Relaxed structures from a DFT study of a Ga vacancy near the interface of pseudomorphic Al0.25Ga0.75N on GaN(0001)

They can include metastable forms and reference structures, such as a clean host or a free molecule. Learned potentials proposed many of the starting structures, and made any amorphous part.

A periodic cell (Al20Ga139N160, charge +1), relaxed in r2SCAN:
319
Lattice="12.7344 0 0 0 11.0283 0 0 0 25.7721" pbc="T T T"
N 3.165 1.831 0.641
N 12.725 7.331 0.64
N 6.348 1.826 0.702
N 9.532 1.822 0.669
N 12.716 1.825 0.702
N 1.57 4.577 0.682
N 4.75 4.578 0.678
N 7.936 4.581 0.706
N 11.127 4.578 0.699
N 3.159 7.333 0.678
N 6.345 7.336 0.651
N 9.534 7.338 0.706
N 1.578 10.09 0.698
N 4.752 10.092 0.695
N 7.943 10.093 0.707
N 11.127 10.088 0.709
Ga 1.583 0.907 1.328
Ga 4.75 0.908 1.328
Ga 7.944 0.907 1.34
Ga 11.12 0.905 1.339
Ga 3.165 3.657 1.329
Ga 6.343 3.663 1.341
Ga 9.531 3.656 1.338
Ga 12.716 3.661 1.346
Ga 1.57 6.418 1.331
Ga 4.759 6.42 1.323
Ga 7.934 6.423 1.336
Ga 11.134 6.422 1.332
Ga 3.167 9.171 1.339
Ga 6.348 9.17 1.332
Ga 12.722 9.164 1.334
Ga 9.533 9.175 1.351
N 1.584 0.912 3.281
N 4.76 0.912 3.281
N 7.949 0.913 3.291
N 11.131 0.912 3.29
N 3.171 3.667 3.28
N 6.353 3.67 3.29
N 9.54 3.668 3.289
N 12.724 3.669 3.292
N 1.579 6.424 3.281
N 4.764 6.426 3.277
N 7.946 6.428 3.288
N 11.136 6.427 3.284
N 3.173 9.179 3.288
N 6.355 9.18 3.285
N 9.54 9.183 3.298
N 12.725 9.178 3.285
Ga 3.173 1.831 3.931
Ga 6.355 1.831 3.929
Ga 9.541 1.831 3.936
Ga 12.726 1.829 3.93
Ga 1.582 4.588 3.931
Ga 4.763 4.589 3.928
Ga 7.948 4.589 3.93
Ga 11.132 4.589 3.931
Ga 3.174 7.343 3.928
Ga 6.355 7.345 3.931
Ga 9.541 7.344 3.931
Ga 12.726 7.344 3.935
Ga 1.582 10.102 3.928
Ga 4.765 10.102 3.927
Ga 7.947 10.102 3.932
Ga 11.135 10.102 3.932
N 3.179 1.839 5.883
N 6.363 1.838 5.883
N 9.549 1.839 5.888
N 12.732 1.838 5.884
N 1.589 4.595 5.883
N 4.771 4.595 5.881
N 7.956 4.595 5.884
N 11.14 4.596 5.885
N 3.18 7.351 5.881
N 6.363 7.351 5.884
N 9.549 7.351 5.885
N 12.732 7.352 5.886
N 1.588 10.11 5.882
N 4.772 10.11 5.881
N 7.956 10.109 5.886
N 11.141 10.109 5.886
Ga 1.589 0.92 6.526
Ga 4.772 0.92 6.523
Ga 7.956 0.92 6.525
Ga 11.141 0.92 6.527
Ga 3.181 3.677 6.525
Ga 6.364 3.677 6.524
Ga 9.549 3.678 6.527
Ga 12.732 3.677 6.527
Ga 1.59 6.433 6.526
Ga 4.772 6.433 6.524
Ga 7.957 6.433 6.525
Ga 11.14 6.433 6.528
Ga 3.18 9.191 6.523
Ga 6.364 9.191 6.522
Ga 9.549 9.19 6.526
Ga 12.733 9.191 6.527
N 1.595 0.928 8.482
N 4.778 0.928 8.478
N 7.965 0.928 8.48
N 11.149 0.928 8.483
N 0.005 3.685 8.484
N 3.187 3.684 8.479
N 6.372 3.685 8.482
N 9.558 3.685 8.483
N 1.595 6.441 8.481
N 4.779 6.44 8.478
N 7.966 6.441 8.48
N 11.148 6.439 8.483
N 0.004 9.198 8.483
N 3.186 9.198 8.481
N 6.371 9.198 8.477
N 9.557 9.197 8.485
Ga 0.005 1.848 9.124
Ga 3.187 1.848 9.118
Ga 6.373 1.845 9.116
Ga 9.558 1.847 9.12
Ga 1.598 4.604 9.121
Ga 4.779 4.603 9.118
Ga 7.967 4.603 9.119
Ga 11.149 4.604 9.126
Ga 0.005 7.36 9.12
Ga 3.188 7.36 9.117
Ga 6.373 7.36 9.113
Ga 9.558 7.358 9.122
Ga 1.595 10.12 9.12
Ga 4.781 10.119 9.114
Ga 7.964 10.118 9.116
Ga 11.15 10.12 9.123
N 6.38 1.85 11.073
N 0.012 1.859 11.085
N 3.192 1.856 11.075
N 9.567 1.855 11.079
N 1.606 4.614 11.08
N 4.784 4.609 11.077
N 7.978 4.609 11.079
N 11.158 4.612 11.088
N 0.011 7.367 11.078
N 3.194 7.365 11.075
N 6.38 7.365 11.068
N 9.568 7.363 11.083
N 1.598 10.13 11.08
N 4.788 10.127 11.072
N 7.97 10.126 11.074
N 11.159 10.13 11.084
Ga 1.602 0.94 11.721
Ga 4.785 0.937 11.709
Ga 7.974 0.936 11.711
Ga 11.159 0.941 11.724
Ga 0.02 3.697 11.722
Ga 3.192 3.694 11.722
Ga 6.381 3.691 11.699
Ga 9.569 3.692 11.723
Ga 1.603 6.449 11.717
Ga 4.789 6.449 11.71
Ga 7.971 6.448 11.711
Ga 11.161 6.447 11.729
Ga 0.012 9.203 11.719
Ga 3.195 9.207 11.698
Ga 6.379 9.204 11.706
Ga 9.564 9.206 11.702
N 6.389 3.696 13.649
N 3.198 9.215 13.647
N 1.631 0.967 13.688
N 4.759 0.962 13.67
N 8.011 0.959 13.675
N 11.142 0.969 13.696
N 0.036 3.711 13.683
N 3.194 3.67 13.688
N 9.584 3.665 13.694
N 1.581 6.476 13.681
N 4.823 6.472 13.671
N 7.949 6.47 13.674
N 11.2 6.466 13.703
N 0.016 9.172 13.686
N 6.384 9.175 13.668
N 9.571 9.212 13.654
Ga 0.025 1.882 14.324
Al 3.2 1.865 14.28
Ga 6.384 1.858 14.284
Al 9.57 1.86 14.283
Ga 1.623 4.642 14.335
Ga 4.796 4.615 14.287
Ga 7.98 4.614 14.287
Ga 11.179 4.61 14.323
Al 0.032 7.371 14.296
Ga 3.201 7.377 14.283
Al 6.385 7.372 14.266
Ga 9.57 7.373 14.286
Ga 1.608 10.136 14.283
Ga 4.793 10.133 14.276
Ga 7.975 10.13 14.282
Ga 11.16 10.135 14.288
N 3.198 1.863 16.169
N 6.387 1.893 16.243
N 9.572 1.861 16.181
N 4.836 4.598 16.237
N 7.962 4.594 16.25
N 0.036 7.379 16.206
N 3.216 7.429 16.237
N 6.393 7.371 16.162
N 1.636 10.126 16.242
N 4.767 10.118 16.233
N 8.007 10.111 16.242
N 0.032 1.952 16.32
N 11.236 4.587 16.317
N 1.613 4.667 16.323
N 9.576 7.408 16.25
N 11.128 10.131 16.252
Ga 4.785 0.945 16.841
Ga 7.979 0.94 16.843
Al 6.389 3.694 16.838
Ga 4.804 6.453 16.823
Ga 7.97 6.454 16.838
Ga 11.172 6.462 16.84
Ga 0.015 9.224 16.833
Al 3.207 9.229 16.823
Ga 6.382 9.201 16.833
Al 9.566 9.215 16.834
Ga 1.625 0.952 16.851
Ga 11.16 0.962 16.855
Ga 3.215 3.696 16.895
Ga 9.581 3.687 16.851
Al 0.102 3.757 16.928
Ga 1.643 6.525 16.99
N 6.395 3.684 18.732
N 3.186 9.21 18.714
N 9.558 9.203 18.73
N 1.628 0.941 18.811
N 4.762 0.91 18.801
N 8.004 0.946 18.804
N 11.129 0.974 18.818
N 3.287 3.556 18.785
N 9.594 3.648 18.816
N 4.781 6.458 18.782
N 7.93 6.458 18.801
N 11.204 6.458 18.805
N 6.377 9.146 18.792
N 12.729 9.19 18.795
N 0.203 3.766 19.01
Ga 3.081 7.328 19.273
Al 3.204 1.824 19.386
Ga 6.365 1.848 19.394
Al 9.553 1.843 19.418
Ga 4.757 4.589 19.369
Ga 7.955 4.599 19.403
Al 6.349 7.35 19.39
Ga 9.54 7.378 19.402
Al 12.717 7.413 19.369
Ga 1.612 10.109 19.395
Ga 4.78 10.089 19.394
Ga 7.959 10.111 19.4
Ga 11.126 10.126 19.407
Ga 0.029 1.788 19.48
Ga 11.108 4.643 19.474
N 1.235 4.504 19.655
N 1.315 4.431 21.024
N 12.72 7.319 21.244
N 3.149 1.8 21.281
N 9.527 1.819 21.305
N 4.774 4.565 21.339
N 3.136 7.342 21.273
N 6.344 7.336 21.279
N 12.691 1.788 21.405
N 6.342 1.861 21.357
N 7.893 4.564 21.359
N 11.109 4.561 21.393
N 9.532 7.372 21.357
N 1.608 10.062 21.35
N 4.722 10.061 21.353
N 7.973 10.075 21.359
N 11.087 10.053 21.36
Ga 3.211 3.604 21.898
Ga 1.562 6.43 21.891
Ga 4.754 6.425 21.927
Al 3.162 9.154 21.934
Ga 1.583 0.877 21.988
Ga 4.758 0.889 21.961
Ga 7.935 0.903 21.97
Ga 11.082 0.866 21.996
Ga 9.485 3.642 21.991
Al 12.599 3.567 21.964
Al 6.339 3.659 21.958
Ga 7.926 6.423 21.965
Ga 11.118 6.427 21.976
Ga 6.35 9.164 21.963
Al 9.523 9.168 21.971
Ga 12.72 9.168 21.959
N 3.133 3.623 23.846
N 12.707 3.649 23.83
N 6.336 3.659 23.848
N 1.528 6.4 23.84
N 3.159 9.154 23.829
N 1.604 0.908 23.927
N 4.715 0.919 23.911
N 7.968 0.921 23.923
N 11.078 0.911 23.939
N 9.52 3.614 23.934
N 4.783 6.438 23.887
N 7.901 6.436 23.917
N 11.155 6.436 23.916
N 6.346 9.133 23.915
N 12.716 9.119 23.907
N 9.528 9.17 23.859
Al 3.158 1.817 24.519
Ga 6.342 1.824 24.527
Ga 12.71 1.81 24.532
Ga 1.554 4.563 24.512
Ga 4.747 4.581 24.499
Ga 7.922 4.578 24.534
Ga 11.117 4.575 24.528
Ga 3.159 7.326 24.502
Al 6.342 7.336 24.526
Ga 9.524 7.34 24.533
Al 12.715 7.323 24.518
Ga 1.58 10.073 24.525
Ga 4.746 10.082 24.517
Ga 7.939 10.089 24.532
Ga 11.117 10.076 24.537
Al 9.521 1.815 24.551

A periodic cell (Al20Ga139N160, net moment 3 μB), relaxed in r2SCAN:
319
Lattice="12.7344 0 0 0 11.0283 0 0 0 25.7721" pbc="T T T"
N 3.182 1.837 0.669
N 6.366 1.84 0.715
N 9.549 1.838 0.67
N 12.732 1.839 0.715
N 1.588 4.594 0.704
N 4.776 4.594 0.714
N 7.955 4.594 0.716
N 11.142 4.594 0.716
N 3.182 7.354 0.715
N 6.366 7.352 0.671
N 9.548 7.354 0.717
N 12.732 7.352 0.669
N 1.592 10.107 0.716
N 4.772 10.108 0.716
N 7.959 10.108 0.716
N 11.139 10.108 0.717
Ga 1.596 0.922 1.339
Ga 4.769 0.922 1.34
Ga 7.962 0.922 1.341
Ga 11.135 0.922 1.341
Ga 0 3.677 1.348
Ga 3.18 3.671 1.335
Ga 9.549 3.67 1.341
Ga 1.585 6.434 1.336
Ga 4.779 6.436 1.339
Ga 7.952 6.436 1.342
Ga 11.146 6.436 1.34
Ga 6.366 9.184 1.341
Ga 12.732 9.184 1.341
Ga 6.365 3.676 1.352
Ga 3.182 9.189 1.352
Ga 9.549 9.19 1.353
N 1.592 0.92 3.295
N 4.772 0.92 3.295
N 7.959 0.92 3.296
N 11.139 0.92 3.296
N -0.001 3.676 3.3
N 3.182 3.674 3.292
N 6.365 3.676 3.303
N 9.549 3.674 3.296
N 1.588 6.433 3.292
N 4.776 6.434 3.295
N 7.955 6.434 3.297
N 11.143 6.434 3.295
N 3.182 9.19 3.303
N 6.366 9.188 3.296
N 9.549 9.19 3.304
N 12.733 9.188 3.296
Ga -0.001 1.838 3.932
Ga 3.182 1.839 3.935
Ga 6.366 1.837 3.933
Ga 9.549 1.838 3.937
Ga 1.591 4.595 3.931
Ga 4.772 4.595 3.931
Ga 7.958 4.595 3.933
Ga 11.141 4.595 3.932
Ga -0.001 7.351 3.935
Ga 3.182 7.35 3.932
Ga 6.365 7.352 3.936
Ga 9.55 7.351 3.933
Ga 1.59 10.11 3.932
Ga 4.775 10.11 3.933
Ga 7.957 10.11 3.934
Ga 11.142 10.11 3.933
N -0.001 1.838 5.887
N 3.183 1.838 5.888
N 6.366 1.838 5.888
N 9.55 1.838 5.89
N 1.591 4.595 5.886
N 4.774 4.595 5.887
N 7.958 4.595 5.888
N 11.141 4.595 5.887
N -0.001 7.352 5.889
N 3.182 7.352 5.887
N 6.366 7.352 5.889
N 9.55 7.352 5.888
N 1.59 10.11 5.887
N 4.775 10.11 5.888
N 7.958 10.11 5.888
N 11.142 10.11 5.888
Ga 1.59 0.919 6.524
Ga 4.774 0.919 6.524
Ga 7.957 0.919 6.525
Ga 11.142 0.919 6.524
Ga -0.001 3.676 6.524
Ga 3.182 3.676 6.524
Ga 6.366 3.676 6.524
Ga 9.55 3.676 6.524
Ga 1.591 6.433 6.524
Ga 4.774 6.433 6.524
Ga 7.958 6.433 6.524
Ga 11.141 6.433 6.524
Ga -0.001 9.191 6.524
Ga 3.182 9.19 6.524
Ga 6.366 9.191 6.525
Ga 9.55 9.19 6.525
N 1.591 0.919 8.478
N 4.775 0.919 8.478
N 7.958 0.919 8.479
N 11.142 0.919 8.479
N -0.001 3.676 8.48
N 3.183 3.676 8.478
N 6.366 3.676 8.48
N 9.55 3.676 8.478
N 1.591 6.433 8.478
N 4.774 6.433 8.478
N 7.958 6.433 8.478
N 11.141 6.433 8.478
N -0.001 9.191 8.478
N 3.183 9.19 8.48
N 6.366 9.191 8.479
N 9.55 9.191 8.481
Ga -0.001 1.837 9.116
Ga 3.183 1.838 9.113
Ga 6.367 1.837 9.116
Ga 9.55 1.838 9.114
Ga 1.592 4.596 9.115
Ga 4.774 4.596 9.115
Ga 7.959 4.596 9.116
Ga 11.141 4.596 9.116
Ga -0.001 7.353 9.113
Ga 3.183 7.351 9.115
Ga 6.367 7.353 9.113
Ga 9.55 7.351 9.116
Ga 1.59 10.11 9.115
Ga 4.776 10.11 9.116
Ga 7.957 10.11 9.117
Ga 11.143 10.11 9.116
N -0.001 1.835 11.071
N 3.184 1.838 11.065
N 6.367 1.836 11.071
N 9.55 1.838 11.066
N 1.594 4.596 11.07
N 4.773 4.596 11.07
N 7.961 4.597 11.071
N 11.14 4.596 11.071
N 0 7.353 11.065
N 3.183 7.35 11.07
N 6.368 7.353 11.065
N 9.55 7.351 11.071
N 1.589 10.11 11.069
N 4.777 10.111 11.071
N 7.956 10.112 11.072
N 11.144 10.111 11.071
Ga 1.593 0.919 11.708
Ga 4.774 0.92 11.71
Ga 7.96 0.921 11.712
Ga 11.14 0.92 11.71
Ga -0.001 3.676 11.698
Ga 3.184 3.674 11.708
Ga 6.367 3.676 11.699
Ga 9.55 3.674 11.71
Ga 1.59 6.435 11.708
Ga 4.777 6.435 11.708
Ga 7.957 6.435 11.71
Ga 11.143 6.435 11.708
Ga -0.001 9.189 11.71
Ga 3.183 9.191 11.698
Ga 6.367 9.189 11.711
Ga 9.55 9.191 11.7
N 0 3.676 13.646
N 6.368 3.676 13.645
N 3.183 9.191 13.645
N 9.55 9.191 13.647
N 1.623 0.935 13.666
N 4.745 0.937 13.669
N 7.99 0.939 13.672
N 11.11 0.937 13.669
N 3.184 3.64 13.668
N 9.55 3.64 13.669
N 1.561 6.452 13.668
N 4.808 6.452 13.665
N 7.928 6.451 13.67
N 11.172 6.453 13.666
N -0.001 9.155 13.669
N 6.367 9.156 13.67
Ga 0.001 1.836 14.282
Al 3.183 1.836 14.271
Ga 6.366 1.839 14.289
Al 9.551 1.839 14.276
Ga 1.593 4.596 14.279
Ga 4.777 4.597 14.282
Ga 7.959 4.595 14.288
Ga 11.141 4.597 14.281
Ga 3.186 7.353 14.282
Al 6.368 7.353 14.273
Ga 9.55 7.354 14.287
Al 12.732 7.353 14.27
Ga 1.592 10.108 14.288
Ga 4.774 10.109 14.288
Ga 7.959 10.111 14.288
Ga 11.142 10.11 14.288
N 3.18 1.835 16.161
N 9.553 1.841 16.171
N 0.004 1.871 16.235
N 6.365 1.875 16.246
N 1.565 4.579 16.243
N 4.808 4.582 16.234
N 7.929 4.578 16.244
N 11.174 4.582 16.235
N 3.188 7.386 16.234
N 6.369 7.354 16.167
N 9.55 7.39 16.244
N 12.73 7.35 16.16
N 1.622 10.087 16.245
N 4.743 10.091 16.244
N 7.989 10.095 16.244
N 11.111 10.093 16.244
Ga 1.598 0.92 16.848
Ga 4.765 0.924 16.849
Ga 7.965 0.926 16.849
Al 0.007 3.68 16.827
Ga 3.177 3.674 16.84
Al 6.364 3.679 16.844
Ga 1.587 6.428 16.839
Ga 4.782 6.437 16.843
Ga 7.953 6.438 16.847
Ga 11.148 6.438 16.847
Al 3.183 9.185 16.844
Ga 6.367 9.185 16.847
Al 9.55 9.193 16.844
Ga 12.732 9.178 16.849
Ga 11.14 0.926 16.85
Ga 9.555 3.673 16.85
N 3.357 3.535 18.746
N 12.58 3.587 18.689
N 6.375 3.68 18.737
N 1.556 6.655 18.745
N 3.19 9.193 18.738
N 9.545 9.192 18.736
N 1.623 0.922 18.807
N 4.748 0.925 18.808
N 7.992 0.942 18.807
N 11.107 0.934 18.808
N 9.545 3.644 18.808
N 4.817 6.457 18.803
N 7.924 6.454 18.805
N 11.162 6.457 18.806
N 6.371 9.152 18.805
N 12.721 9.158 18.808
Ga 0.015 1.829 19.429
Al 3.175 1.802 19.427
Ga 6.365 1.848 19.41
Al 9.553 1.844 19.41
Ga 4.79 4.612 19.424
Ga 7.954 4.597 19.414
Ga 11.144 4.612 19.43
Ga 3.207 7.355 19.424
Al 6.372 7.356 19.411
Ga 9.541 7.363 19.413
Al 12.697 7.36 19.428
Ga 1.594 10.091 19.412
Ga 4.777 10.1 19.415
Ga 7.963 10.111 19.411
Ga 11.127 10.109 19.414
N 3.182 1.825 21.307
N 9.549 1.839 21.3
N 6.367 7.352 21.301
N 12.722 7.356 21.308
N 6.365 1.877 21.369
N 12.73 1.863 21.377
N 4.816 4.58 21.372
N 7.924 4.578 21.371
N 11.163 4.58 21.377
N 3.191 7.395 21.373
N 9.547 7.391 21.372
N 1.622 10.086 21.372
N 4.744 10.088 21.372
N 7.99 10.091 21.37
N 11.104 10.089 21.372
N 1.559 4.576 21.549
Ga 1.595 0.918 21.983
Ga 4.773 0.919 21.978
Ga 7.963 0.923 21.974
Ga 11.128 0.918 21.978
Ga 3.198 3.66 21.954
Al 6.369 3.676 21.977
Ga 9.542 3.668 21.978
Al 12.708 3.661 21.965
Ga 4.783 6.438 21.982
Ga 7.95 6.437 21.978
Ga 11.143 6.437 21.985
Ga 1.585 6.454 21.955
Al 3.184 9.193 21.978
Ga 6.367 9.182 21.977
Al 9.546 9.19 21.978
Ga 12.729 9.187 21.979
N 1.625 0.937 23.936
N 4.741 0.937 23.933
N 7.992 0.939 23.931
N 11.103 0.937 23.933
N 3.189 3.631 23.928
N 9.546 3.635 23.933
N 6.367 3.675 23.869
N 12.723 3.67 23.868
N 1.555 6.461 23.929
N 4.81 6.454 23.935
N 7.922 6.453 23.933
N 11.173 6.454 23.937
N 6.366 9.149 23.933
N 3.183 9.191 23.87
N 9.547 9.19 23.87
N 12.731 9.152 23.934
Al 3.183 1.836 24.542
Ga 6.366 1.842 24.535
Al 9.548 1.838 24.545
Ga 12.731 1.839 24.536
Ga 1.586 4.592 24.515
Ga 4.778 4.592 24.534
Ga 7.952 4.593 24.537
Ga 11.141 4.593 24.537
Ga 3.182 7.357 24.534
Al 6.366 7.352 24.546
Ga 9.547 7.357 24.538
Al 12.732 7.353 24.543
Ga 1.594 10.105 24.538
Ga 4.771 10.106 24.536
Ga 7.961 10.107 24.536
Ga 11.135 10.106 24.537

A periodic cell (Al20Ga139N160, charge +1, net moment 4 μB), relaxed in r2SCAN:
319
Lattice="12.7344 0 0 0 11.0283 0 0 0 25.7721" pbc="T T T"
N 3.182 1.837 0.673
N 6.366 1.84 0.716
N 9.549 1.838 0.671
N 12.733 1.839 0.72
N 1.589 4.594 0.713
N 4.776 4.594 0.718
N 7.956 4.594 0.717
N 11.142 4.594 0.72
N 3.182 7.354 0.719
N 6.366 7.352 0.672
N 9.549 7.354 0.718
N 12.732 7.352 0.673
N 1.592 10.107 0.719
N 4.772 10.108 0.717
N 7.959 10.108 0.716
N 11.139 10.108 0.718
Ga 1.596 0.921 1.349
Ga 4.77 0.921 1.347
Ga 7.962 0.921 1.346
Ga 11.134 0.921 1.348
Ga 3.182 3.67 1.347
Ga 9.548 3.669 1.348
Ga 1.585 6.436 1.347
Ga 4.78 6.436 1.348
Ga 7.952 6.436 1.348
Ga 11.145 6.437 1.348
Ga 6.366 9.184 1.347
Ga 12.732 9.185 1.349
Ga 6.366 3.675 1.359
Ga 12.733 3.676 1.358
Ga 3.183 9.191 1.36
Ga 9.548 9.19 1.359
N 1.592 0.92 3.299
N 4.772 0.92 3.298
N 7.959 0.92 3.297
N 11.139 0.92 3.299
N 3.182 3.674 3.297
N 6.365 3.676 3.305
N 9.549 3.674 3.299
N 12.733 3.676 3.305
N 1.588 6.434 3.297
N 4.775 6.434 3.298
N 7.955 6.434 3.299
N 11.143 6.434 3.299
N 3.182 9.19 3.306
N 6.366 9.188 3.298
N 9.549 9.19 3.305
N 12.733 9.188 3.299
Ga 3.182 1.838 3.941
Ga 6.366 1.837 3.937
Ga 9.549 1.838 3.941
Ga 12.733 1.837 3.938
Ga 1.591 4.595 3.938
Ga 4.773 4.595 3.937
Ga 7.958 4.595 3.938
Ga 11.14 4.595 3.938
Ga 3.182 7.351 3.938
Ga 6.366 7.352 3.941
Ga 9.549 7.351 3.938
Ga 12.733 7.352 3.941
Ga 1.589 10.109 3.938
Ga 4.775 10.11 3.938
Ga 7.957 10.11 3.937
Ga 11.142 10.109 3.938
N -0.001 1.838 5.89
N 3.182 1.838 5.892
N 6.366 1.838 5.89
N 9.55 1.838 5.892
N 1.591 4.595 5.891
N 4.774 4.595 5.89
N 7.958 4.595 5.89
N 11.141 4.595 5.89
N -0.001 7.352 5.892
N 3.182 7.351 5.89
N 6.366 7.352 5.892
N 9.55 7.352 5.89
N 1.59 10.109 5.891
N 4.774 10.109 5.89
N 7.957 10.109 5.889
N 11.142 10.109 5.89
Ga 1.59 0.919 6.526
Ga 4.774 0.919 6.526
Ga 7.957 0.918 6.526
Ga 11.142 0.919 6.526
Ga 3.182 3.676 6.527
Ga 6.366 3.676 6.526
Ga 9.549 3.676 6.526
Ga 12.733 3.676 6.527
Ga 1.591 6.433 6.527
Ga 4.774 6.433 6.526
Ga 7.958 6.433 6.526
Ga 11.141 6.433 6.527
Ga 3.182 9.19 6.526
Ga 6.366 9.191 6.526
Ga 9.549 9.19 6.526
Ga 12.733 9.19 6.526
N 1.59 0.919 8.481
N 4.774 0.919 8.48
N 7.957 0.919 8.479
N 11.142 0.919 8.48
N -0.001 3.676 8.483
N 3.182 3.676 8.481
N 6.366 3.676 8.482
N 9.55 3.676 8.48
N 1.591 6.433 8.481
N 4.774 6.433 8.481
N 7.958 6.433 8.479
N 11.141 6.433 8.481
N 3.183 9.19 8.482
N 6.366 9.191 8.479
N 9.549 9.19 8.482
N 12.733 9.19 8.48
Ga 3.183 1.838 9.112
Ga 6.366 1.836 9.114
Ga 9.549 1.838 9.111
Ga 12.733 1.837 9.114
Ga 1.592 4.596 9.115
Ga 4.773 4.595 9.114
Ga 7.959 4.596 9.113
Ga 11.14 4.595 9.114
Ga -0.001 7.352 9.112
Ga 3.182 7.351 9.114
Ga 6.367 7.353 9.111
Ga 9.549 7.351 9.113
Ga 1.589 10.109 9.113
Ga 4.776 10.11 9.114
Ga 7.957 10.11 9.114
Ga 11.142 10.11 9.114
N 3.183 1.838 11.068
N 6.367 1.835 11.071
N 9.549 1.838 11.066
N 12.733 1.836 11.073
N 1.593 4.596 11.075
N 4.772 4.596 11.073
N 7.96 4.597 11.07
N 11.139 4.596 11.073
N 3.182 7.35 11.073
N 0 7.352 11.068
N 6.367 7.353 11.065
N 9.549 7.35 11.07
N 1.588 10.11 11.07
N 4.777 10.11 11.071
N 7.956 10.111 11.072
N 11.143 10.11 11.071
Ga 1.593 0.918 11.701
Ga 4.775 0.919 11.704
Ga 7.959 0.92 11.706
Ga 11.137 0.919 11.703
Ga 3.183 3.674 11.704
Ga 6.368 3.675 11.692
Ga 9.548 3.673 11.703
Ga 12.733 3.676 11.694
Ga 1.589 6.435 11.703
Ga 4.778 6.435 11.701
Ga 7.956 6.434 11.705
Ga 11.141 6.436 11.701
Ga 3.183 9.192 11.692
Ga 6.367 9.189 11.705
Ga 9.549 9.19 11.694
Ga 12.733 9.19 11.703
N 6.368 3.675 13.643
N 3.183 9.192 13.643
N 9.548 9.191 13.645
N 1.622 0.933 13.664
N 4.745 0.936 13.667
N 7.989 0.938 13.669
N 11.108 0.936 13.666
N 3.183 3.64 13.673
N 9.547 3.639 13.666
N -0.001 3.676 13.651
N 1.56 6.451 13.673
N 4.809 6.453 13.663
N 7.927 6.451 13.668
N 11.169 6.453 13.663
N 6.367 9.155 13.668
N 12.732 9.156 13.666
Al 3.183 1.831 14.259
Ga 6.367 1.838 14.279
Al 9.549 1.838 14.267
Ga 12.733 1.829 14.266
Ga 1.592 4.596 14.267
Ga 4.781 4.598 14.269
Ga 7.957 4.596 14.278
Ga 11.134 4.599 14.266
Ga 3.189 7.356 14.269
Al 6.369 7.354 14.266
Ga 9.548 7.354 14.278
Al 12.728 7.355 14.258
Ga 1.591 10.107 14.278
Ga 4.776 10.109 14.278
Ga 7.958 10.111 14.28
Ga 11.139 10.109 14.278
N 3.181 1.829 16.155
N 9.551 1.84 16.166
N 0.001 1.865 16.227
N 6.365 1.875 16.241
N 4.811 4.583 16.228
N 7.927 4.578 16.239
N 11.167 4.584 16.226
N 3.19 7.389 16.228
N 6.368 7.353 16.165
N 9.549 7.389 16.241
N 12.726 7.354 16.154
N 1.621 10.088 16.242
N 4.744 10.09 16.239
N 7.989 10.094 16.241
N 11.109 10.092 16.239
N 1.562 4.578 16.262
Ga 1.597 0.918 16.835
Ga 4.77 0.919 16.836
Ga 7.964 0.924 16.841
Ga 11.134 0.921 16.836
Ga 3.189 3.666 16.8
Al 6.367 3.676 16.832
Ga 9.548 3.671 16.836
Al 12.725 3.671 16.782
Ga 1.586 6.444 16.8
Ga 4.784 6.438 16.832
Ga 7.952 6.437 16.838
Ga 11.144 6.439 16.835
Al 3.184 9.19 16.832
Ga 6.368 9.185 16.838
Al 9.547 9.192 16.835
Ga 12.729 9.184 16.835
N 3.409 3.506 18.722
N 12.525 3.555 18.661
N 6.377 3.675 18.73
N 1.557 6.712 18.722
N 3.188 9.198 18.732
N 9.546 9.192 18.731
N 1.624 0.928 18.802
N 4.753 0.923 18.799
N 7.993 0.941 18.802
N 11.104 0.935 18.8
N 9.543 3.641 18.8
N 4.817 6.457 18.799
N 7.925 6.453 18.801
N 11.165 6.457 18.802
N 6.372 9.151 18.8
N 12.722 9.166 18.8
Ga 0.007 1.798 19.434
Al 3.186 1.77 19.431
Ga 6.372 1.843 19.409
Al 9.548 1.841 19.408
Ga 4.821 4.623 19.429
Ga 7.954 4.6 19.412
Ga 11.112 4.623 19.434
Ga 3.23 7.375 19.429
Al 6.377 7.358 19.409
Ga 9.536 7.366 19.411
Al 12.675 7.385 19.431
Ga 1.594 10.093 19.412
Ga 4.785 10.097 19.413
Ga 7.964 10.111 19.409
Ga 11.12 10.109 19.412
N 3.181 1.827 21.305
N 9.549 1.839 21.297
N 6.366 7.352 21.297
N 12.723 7.355 21.305
N 6.366 1.877 21.366
N 12.731 1.865 21.374
N 4.815 4.581 21.371
N 7.924 4.578 21.367
N 11.164 4.58 21.374
N 3.191 7.394 21.372
N 9.548 7.39 21.368
N 1.623 10.088 21.368
N 4.744 10.089 21.367
N 7.99 10.091 21.366
N 11.104 10.089 21.367
N 1.559 4.576 21.609
Ga 1.596 0.916 21.993
Ga 4.779 0.915 21.983
Ga 7.963 0.921 21.977
Ga 11.122 0.915 21.983
Ga 3.223 3.646 21.981
Al 12.683 3.647 21.993
Al 6.374 3.674 21.981
Ga 9.537 3.665 21.983
Ga 4.788 6.441 21.991
Ga 7.95 6.438 21.981
Ga 11.139 6.44 21.993
Ga 1.585 6.483 21.981
Al 3.186 9.198 21.983
Ga 6.37 9.182 21.98
Al 9.545 9.189 21.98
Ga 12.728 9.192 21.985
N 1.625 0.937 23.937
N 4.74 0.937 23.932
N 7.992 0.939 23.929
N 11.104 0.938 23.932
N 3.188 3.632 23.936
N 9.547 3.636 23.932
N 6.366 3.676 23.868
N 12.724 3.671 23.878
N 1.556 6.46 23.937
N 4.81 6.454 23.936
N 7.922 6.453 23.932
N 11.174 6.454 23.938
N 6.366 9.149 23.931
N 3.183 9.191 23.869
N 9.548 9.19 23.868
N 12.731 9.151 23.933
Ga 6.367 1.842 24.542
Ga 12.731 1.833 24.549
Ga 1.586 4.592 24.538
Ga 4.784 4.594 24.546
Ga 7.952 4.594 24.544
Ga 11.136 4.596 24.549
Ga 3.187 7.361 24.547
Ga 9.545 7.359 24.544
Ga 1.595 10.103 24.546
Ga 4.773 10.106 24.543
Ga 7.961 10.108 24.541
Ga 11.133 10.106 24.544
Al 3.184 1.831 24.553
Al 9.547 1.837 24.55
Al 6.368 7.354 24.552
Al 12.727 7.356 24.554
